Simulation summary

At the r2SCAN level, monoclinic VPdAu6 [C2/m, no. 12] shows a ⟨d⟩ from the V site to its 12 NNs of 2.878 angstrom.